Computed values

Crystal & Space group & System & observed & Method & Remark & Calculated band gap [eV] \\
\hline
SnPtTe4 & - & two-dimensional crystal & - & HSEsol & doubtful: the gap is so narrow that the bands may be crossed or inverted & 0.1 \\
trigonal CdBr2 & P-3m1 & - & CdBr2 (R-3m): band gap 4.47 eV & r²SCAN & - & 3.4 \\
rhombohedral InF3 & R-3c & - & band gap 8.2 eV & GGA-PBE & - & 4.0 \\
trigonal MgCdZn2S4 & P3m1 & +1% biaxial strain parallel to (0001) & - & HSE & - & 2.6 \\
cubic Si5C3 & P-43m & under biaxial strain of +3% in the (001) plane, other dimensions fixed & - & GGA-PBE & - & 0.0 \\
rhombohedral Al2PAs & R3m & under biaxial strain of +3.6% in the (0001) plane, other dimensions fixed & - & GW (G0W0 from PBE) & - & 2.1 \\
orthorhombic WMo3Te8 & Imm2 & under biaxial strain of +2% in the (010) plane, other dimensions fixed & - & rev-vdW-DF2 & - & 0.7 \\
orthorhombic Hf3N2O3 & Cmcm & - & - & PBE0 & - & 5.4 \\